According to DFT (LDA), Al2SiSe [I-42d] has a mean electron mass of 0.35 m_e.
According to r2SCAN+D3(BJ), Ga2AlInTeSeS2 [Cm] has a mean electron mass of 0.19 m_e.
According to HISS+SOC, BaSn2O3 [C2/c] (remark: doubtful) has a mean electron mass of 0.56 m_e.
At the DFT-r2SCAN level, Cu6V2S4Te3Se [Cm] (remark: doubtful) shows a mean electron mass of 1.46 m_e.
According to r2SCAN+D3(BJ), a 2D sheet of LiH2N [C2/c] (2L) has a mean electron mass of 0.60 m_e.
According to HSE12, a 2D sheet of Mg2VI6 [C2/m] (1 monolayer) has a mean electron mass of 0.53 m_e.
According to DFT-HSE06, IrBr3 [C2/m] has a mean electron mass of 0.98 m_e.
According to DFT (LDA), Ba2GeO2Te2 [P21/m] has a mean electron mass of 0.23 m_e.
At the TASK level, BaFeO6I [P312] (remark: not the ground state) shows a mean electron mass of 1.55 m_e.
According to SCAN+rVV10, CsRbH2Br4 [I422] has a mean electron mass of 0.36 m_e.
At the DFT-r2SCAN level, Ba2CaSnTe4 [P2/m] shows a mean electron mass of 0.41 m_e.
At the rVV10 level, a sheet of ScOI [C2/m] (1 layer) shows a mean electron mass of 1.20 m_e.
According to LAK, a 2D sheet of MoTe2 [P-6m2] (2L) (remark: doubtful) has a mean electron mass of 0.55 m_e.
At the SCAN+rVV10 level, PbTiO3 [P21/m] shows a mean electron mass of 0.86 m_e.
According to DFT (LDA), Cd5HgS3Te2Se [Cm] (remark: doubtful: the gap is so narrow that the bands may be inverted) has a mean electron mass of 0.04 m_e.
According to DFT-r2SCAN, BeCdGe2As4 [I-4] has a mean electron mass of 0.21 m_e.